Calculated properties

1. Cd2STe in P-4m2, #115, biaxially strained by +1.5% in the (110) plane: PET-OMat-S (machine-learned potential) E_strain 1.721 meV atom⁻¹, ⟨σ∥⟩ (tension positive) 0.595 GPa
2. Nb2Co2CuAg in Pmma, #51, +1.5% shear deformation between [100] and [010]: PET-OMat-S (machine-learned potential) E_strain 0.685 meV atom⁻¹, shear stress 1.013 GPa
3. Sn3SiO8 in R-3, +1% uniaxial strain along [11-20]: r²SCAN CBM effective mass 0.21 m₀
4. ZrTi2N3 in P-3m1, #164: GGA-PBE density of electronic states g(E) within roughly 0.2 eV on either side of the Fermi level 0.375 states/eV per atom